Crystal, Space group, Case, Method, Result
Ag₂Au₄Ca, No. 139, "neutral native Ag interstitial, 28-atom cell", r2SCAN+D3(BJ), density of states N(E) averaged over approximately E_F ± 0.4 eV 0.284 states/eV per atom
ZrW2MoN2, P4mm, -, HSE12+SOC, calculated E_gap 0.00 eV
Pb₅Mg₂S₇, No. 12, "neutral S antisite on the Pb site (site 2 of 3), 42-atom cell", r2SCAN, calculated max. energy gap near E_F 0.655 eV; calculated energy of the lowest unoccupied state relative to the highest occupied state 0.000 eV
SnCdAsSb, No. 160, "(112̄0)-oriented surface, 8.9 Å film", PBEsol, CBM depth below vacuum 4.43 eV